Calculated properties

According to r2SCAN on r2SCAN+rVV10 geometries, a Si atom (in C3H9ClSbSiTe; bonded to 3 C and Te) of the adsorbed product of the step O-SbCl2* + Te(SiMe3)2 → O-SbCl(Te(SiMe3))* + SiMe3Cl (earlier: SbCl3 binds at O-H and loses Cl as HCl) on α-cristobalite SiO2(101) with 4.9 single silanols per nm² (coverage 0.61 per nm²) (remark: the product may have lower forms; less sure, as electrons probably drifted into a level that the hole pulls down) has a final-state Bader charge of Si, including the core-hole charge of 1.36 e and an adsorbate Bader electron gain in the core-hole state (overstates charge transfer) of 0.09.
At the r2SCAN on r2SCAN+rVV10 geometries level, a Si atom (bonded to O and 3 C) of intact adsorbed SiMe3(OMe) on hydroxylated monoclinic ZrO₂(1̄11) surface (4.5 bridging OH/nm²) (0.75 nm⁻² coverage) (remark: a bond of the surface opens) shows a Bader charge on Si in the ground state of 2.89 e, a final-state Bader charge of Si, including the core-hole charge of 2.13 e and an adsorbate Bader electron gain in the core-hole state (overstates charge transfer) of 0.10.
According to r2SCAN, interstitial N next to interstitial N in 4H-SiC in P63mc (4H polytype, charge -2, on the C site with 4 Si at 1.88 to 1.90 Å) has a Si Bader charge (mean of 2 atoms, 2.7 Å from defect centre) of 2.76 e, a Bader atomic charge at a single Si site (distance to defect centre: 2.8 Å) of 2.84 e, a C Bader charge (mean of 3 atoms, 3.0 Å from defect centre) of -2.72 e and a C Bader charge (mean of 2 atoms, 3.6 Å from defect centre) of -2.73 e.
At the r2SCAN level, Cu on Hf's site in HfSiO4 in I41/amd (charge -3, atom: Si with 4 O at 1.59 to 1.65 Å, 3.0 Å from the defect) shows a ground-state Bader charge of Si of 3.22 e and a shift in the QTAIM atomic charge of Si from its value in the defect-free crystal of 0.01 e.
According to r2SCAN on r2SCAN+rVV10 geometries, a surface Si atom (bonded to H and 2 Si, and to O of the adsorbate; 1.5 Å below the adsorbate-free surface's top heavy atom) beside reacted SO2 (inserted into a surface Si-Si bond) on Si(100)(2×1) with 0.5 ML OH and 0.5 ML H paired on each dimer, with OH confined to one side of the row (0.85 nm⁻² coverage) (remark: the surface is metastable, as it has a lower form; other products may be lower) has a Bader charge on Si in the ground state of 1.31 e and a final-state Bader charge of Si, including the core-hole charge of 0.41 e.
According to r2SCAN on r2SCAN+rVV10 geometries, a Si atom (in SiH3; bonded to 3 H, and to As of the surface) of the adsorbed product of the step SiH3(NiPr2) → SiH3* + NiPr2* on clean InAs(110) (0.64 nm⁻² coverage) (remark: the product may have lower forms) has a Bader charge on Si in the ground state of 2.31 e, a final-state Bader charge of Si, including the core-hole charge of 1.18 e and an adsorbate Bader electron gain in the core-hole state (overstates charge transfer) of 0.89.
At the r2SCAN on r2SCAN+rVV10 geometries level, a Si atom (in C4H13N2Si; bonded to H and 2 N, and to O of the surface) of the adsorbed product of the step SiH(NMe2)3 → SiH(NMe2)2* + NMe2* on bare wurtzite ZnO(10-10) (coverage 0.75 per nm²) (remark: the product may have lower forms) shows a Bader charge on Si in the ground state of 2.98 e, a final-state Bader charge of Si, including the core-hole charge of 2.71 e and an adsorbate Bader electron gain in the core-hole state (overstates charge transfer) of 0.31.
At the r2SCAN on r2SCAN+rVV10 geometries level, a surface Si atom (bonded to 4 Ni and Si, and to Sn of the adsorbate; 0.1 Å above the adsorbate-free surface's top heavy atom) beside intact adsorbed Sn(NMe2)4 on bare NiSi(010), in the setting Pnma, whose b is the shortest axis (coverage 0.44 per nm²) (remark: the thin slab distorts; the surface is metastable, as it has a lower form; at best metastable, as a reacted form is lower) shows a Bader charge on Si in the ground state of 0.16 e and a final-state Bader charge of Si, including the core-hole charge of -0.57 e.
According to r2SCAN, a defect pair of Y at the Al position and Si at the Al position in α-Al₂O₃ in R3̄c (charge +1, atom: Si with 6 O at 1.79 to 1.86 Å, part of the defect) has a ground-state Bader charge of Si of 3.21 e.
According to r2SCAN, N on O's site next to Si on Y's site in cubic Y2O3 in Ia-3 (charge +2, on the Y site with 6 O at 2.25 to 2.33 Å, atom: Si with 3 O at 1.67 to 1.68 Å and 1 N at 1.74 Å, part of the defect) has a ground-state Bader charge of Si of 3.14 e.
At the r2SCAN on r2SCAN+rVV10 geometries level, a surface Si atom (bonded to H and 3 N; 0.2 Å below the adsorbate-free surface's top heavy atom) beside reacted SiH2(NHtBu)2 (split into C8H19N2Si (on N and Si), H (on Si) and 2 × H (on N)) on bare (0001)-oriented β-Si₃N₄ surface (0.67 nm⁻² coverage) (remark: the surface is metastable, as it has a lower form; other products may be lower) shows a Bader charge on Si in the ground state of 2.97 e and a final-state Bader charge of Si, including the core-hole charge of 2.75 e.
At the r2SCAN on r2SCAN+rVV10 geometries level, a Si atom (bonded to 3 H, and to 3 Mo of the surface) of intact adsorbed SiH3 on clean Mo(110) (0.89 nm⁻² coverage) (remark: at best metastable, as a reacted form is lower) shows a Bader charge on Si in the ground state of 1.18 e, a final-state Bader charge of Si, including the core-hole charge of 0.19 e and an adsorbate Bader electron gain in the core-hole state (overstates charge transfer) of 1.08.
According to r2SCAN, vacancy-mediated Si diffusion in NbB₂ in P6/mmm (substituting for Nb, as a complex with a vacant Nb site) (remark: a structure wasn't relaxed in its final electronic state) has a Bader charge of Si in the lowest-energy configuration of 1.57 e, a local magnetic moment on Si in the most stable configuration of 0.35 Bohr magnetons, a defect relaxation volume in the ground state of -4.1 Å³ and a d_min(Si-B) in the lowest-energy configuration of 2.07 Å.
According to r2SCAN on r2SCAN+rVV10 geometries, a Si atom (in C6H14NSi; bonded to N, and to 3 Pd of the surface) of reacted SiH3(NiPr2) (split into C6H14NSi (on Pd) and 3 × H (on Pd)) on clean Pd(111) (0.95 nm⁻² coverage) (remark: other products may be lower) has a Bader charge on Si in the ground state of 1.97 e, a final-state Bader charge of Si, including the core-hole charge of 1.05 e and an adsorbate Bader electron gain in the core-hole state (overstates charge transfer) of 1.74.
According to r2SCAN, an Si atom dissolved interstitially in amorphous NbN (geometry-optimized from the largest cavities, site average) (remark: a learned potential made the glass) has an atoms-in-molecules (AIM) charge on Si at the saddle of the easiest diffusion jump of 0.85 e, a V_Bader(Si) at the lowest-barrier saddle point of 13.2 Å³, a magnetic moment of Si at the easiest hop's saddle of 0 Bohr magnetons and a nearest-neighbour distance of Si at the saddle point of the lowest-barrier hop of 1.85 Å.
At the r2SCAN on r2SCAN+rVV10 geometries level, a surface Si atom (bonded to 2 Si and Ge, and to O of the adsorbate; 3.4 Å below the adsorbate-free surface's top heavy atom) beside reacted N2O (split into N2 (with no bond to the surface) and O (on Si)) on Si₀.₅Ge₀.₅(100)-(2×1) with the dangling bond of every dimer atom saturated by one Cl (0.82 nm⁻² coverage) (remark: one random arrangement of the alloy; other products may be lower) shows a Bader charge on Si in the ground state of 1.01 e and a final-state Bader charge of Si, including the core-hole charge of -0.05 e.